Calculated properties

When conduction electrons in orthorhombic PbOHI in Pnma, No. 62 is calculated with r²SCAN+SOC, the Seebeck coefficient at 600 K (doping 1e+18 per cm³) is -681 μV/K, the Seebeck coefficient at 600 K (doping 1e+19 per cm³) is -483 μV/K, the Seebeck coefficient at 600 K (doping 1e+20 per cm³) is -288 μV/K and the Seebeck coefficient at 600 K (doping 1e+21 per cm³) is -110 μV/K.
When rhombohedral Mn3NdBa4O12 in R-3m, No. 166 (300 K) is calculated with r²SCAN+U (remark: metallic, and in good metals electrons carry most of the heat; the lattice part leaves out scattering by electrons, so may be too high), the lattice thermal conductivity within one 100 nm grain (a) is 1.1 W/(m K), the lattice thermal conductivity within one 100 nm grain (b) is 1.1 W/(m K) and the lattice thermal conductivity within one 100 nm grain (c) is 1.3 W/(m K).